Simulation summary

rVV10 predicts that C10H8Br2Cl2N2Pt [P-1] (at 4 GPa) has a theoretical Eg of 1.50 eV.

PBEsol+DMFT gives MnPd2Al4 [R-3m] (lattice fixed to that of MnNi2Al4) a max. long-lived d moment (PM state) of 1.415 μ_B, a largest unscreened (instantaneous) d-shell local moment of 2.246 μ_B and a quasiparticle mass enhancement of 2.234.

revM06 predicts that InZnVF6 [P312] (no spin) has a theoretical Eg of 5.04 eV.

LDA predicts that NbMo3S4Se4 [P-6m2] has a DOS near EF (about ±0.4 eV) of 0.231 states/eV per atom.

PET-OMat-S (machine-learned potential) gives Sc3HfAg4 [I4/mmm] (I4/mmm configuration, 50% heteroatomic pairs) a formation energy of -0.18 eV atom⁻¹.

r2SCAN gives La3SnN2 [I4/mmm] a DOS near EF (about ±0.2 eV) of 0.500 states/eV per atom.

r2SCAN predicts that Cs2CaZn2Te4 [C2/m] has an average electron effective mass of 0.39 m₀.

optPBE-vdW predicts that MnS2 (manganese disulphide) [P6_3mc] (-3.6% biaxial strain in (0001), no Poisson relaxation) (remark: doubtful) has a strain energy Es of 18.45 meV atom⁻¹.

PBEsol gives L10 iron platinum (at 2 GPa) a change in cell volume of -0.832 %.

r2SCAN+D3(BJ) predicts that C10H4N2S2 [P-1] (+1% biaxial strain in (010), no Poisson relaxation) (remark: doubtful) has an average electron effective mass of 2.21 m₀.

PET-OMat-S (machine-learned potential) predicts that Ta2V2CrRh [P2/m] has an energy difference ΔE with respect to the Amm2 ordered configuration of 41.29 meV atom⁻¹.

HISS gives Ba2SnBi5 [I4mm] a theoretical Eg of 0.00 eV.

HSE06 gives SnTe3 [P4/nmm] an elastic stiffness c33 of 49.93 GPa, an elastic stiffness c44 of 5.43 GPa and a νH of 0.356.

LDA predicts that PbNbNO2 [P4/mmm] (at 6 GPa) has a theoretical Eg of 0.00 eV.

SevenNet-l3i5 (machine-learned potential) predicts that VSiP [P4/nmm] (lattice fixed to that of TaSiP) has a Hill-averaged shear modulus GH of 55.51 GPa, a Young's modulus (Voigt–Reuss–Hill average) of 147.8 GPa, an elastic stiffness c11 of 213.7 GPa, an elastic stiffness c12 of 150.7 GPa, an elastic stiffness c13 of 86.86 GPa and an elastic stiffness c33 of 242.6 GPa.

LDA predicts that Ga5Al3Se5S3 [P3m1] has an average electron effective mass of 0.52 m₀.